{"formula": "BaPdO3", "sg": "P63/mmc", "xc": "LDA (VWN)", "remark": "doubtful: it includes the strain energy of another functional's geometry", "ΔE relative to P63mc [meV/atom]": 15.06}
{"formula": "CdZnS₂", "sg": "P3m1, #156", "xc": "WC", "ΔE relative to P63mc [meV/atom]": 1.00}
{"formula": "SiC", "sg": "P63/mmc", "xc": "non-SCC DFTB (tight binding)", "ΔE relative to P63mc [meV/atom]": 1115}
{"formula": "barium oxide", "sg": "F-43m, #216", "xc": "vdW-DF3-opt1", "ΔE relative to P63mc [meV/atom]": 1.53}
{"formula": "CaAuAs", "sg": "P-6m2, #187", "xc": "mBEEF", "remark": "doubtful", "ΔE relative to P63mc [meV/atom]": 28.37}
{"formula": "TiTaAlC", "sg": "P-6m2", "xc": "PET-OMAD-S (machine-learned potential)", "ΔE relative to P63mc [meV/atom]": 3.25}
{"formula": "ZrNbAlC", "sg": "P-6m2", "xc": "HSE06", "remark": "doubtful: it includes the strain energy of another functional's geometry", "ΔE relative to P63mc [meV/atom]": 7.18}